Computed values

Calculations on polar orthorhombic ZrO<sub>2</sub> (space group 29) with cation-site Ga at 6.25% and compensating O vacancies on 1.56% of the O sublattice (biaxially strained (0%) (111) film, single Zr<sub>30</sub>Ga<sub>2</sub>O<sub>63</sub> SQS, coherent polarization reversal, O-crossing path through Pbcm (cation planes traversed)) with PBEsol (remark: not checked against measurements) yield a switching barrier E<sub>b</sub> of 128.6 meV per formula unit, an energy difference between the reversed and initial states at fixed dopant positions of 8.4 meV per formula unit and a switched charge density along c divided by two (P<sub>s</sub>) of 70.8 μC/cm2. Calculations on polar orthorhombic ZrO<sub>2</sub> (space group 29) with cation-site Er at 6.25% and compensating O vacancies on 1.56% of the O sublattice ((001)-oriented film at -2% biaxial strain, single Zr<sub>30</sub>Er<sub>2</sub>O<sub>63</sub> special quasirandom structure, lowest unconstrained polarization-switching path found for 32 formula units) with r2SCAN+rVV10 (remark: not checked against measurements) yield a switching barrier E<sub>b</sub> of 25.0 meV per formula unit. With r2SCAN, we obtain for polar orthorhombic Hf<sub>0.5</sub>Zr<sub>0.5</sub>O<sub>2</sub> (space group 29) with cation-site Sr at 3.12% and compensating O vacancies on 1.56% of the O sublattice ((001)-oriented film at -3% biaxial strain, single Zr<sub>16</sub>Hf<sub>15</sub>SrO<sub>63</sub> special quasirandom structure, lowest unconstrained polarization-switching path found for 32 formula units) (remark: not checked against measurements; the path passes a structure below both polar states) a switching barrier E<sub>b</sub> of 25.3 meV per formula unit. With r2SCAN, we obtain for Ca-Hf co-doped wurtzite Al<sub>0.75</sub>Sc<sub>0.25</sub>N with 4.17% Ca and 4.17% Hf on the cation sites (fully relaxed, one Al<sub>32</sub>Sc<sub>12</sub>Hf<sub>2</sub>Ca<sub>2</sub>N<sub>48</sub> SQS, lowest unconstrained polarization switching pathway found for 48 f.u.) (remark: not checked against measurements) a switching barrier E<sub>b</sub> of 64.7 meV per formula unit.